Calculated properties

[RPBE//r2SCAN+rVV10] bare amorphous Al2O3, reaction Al* + WF6(g) → [1 W in Al's place, with 3 F adsorbed]* + AlF3(g) at a top Al atom (originally bonded to 3 O), 1.11 nm² cell (remark: not checked against measurements; one patch of a glass that a learned potential made): reaction energy of the conversion = -2.70 eV
[RPBE//r2SCAN+rVV10] clean monoclinic HfO2(-111) surface, reaction Hf* + TiF4(g) → [1 Ti in Hf's place]* + HfF4(g) at a top Hf atom (originally bonded to 6 O), lateral cell area of 1.31 nm² (remark: not checked against measurements): reaction energy of the conversion = 0.53 eV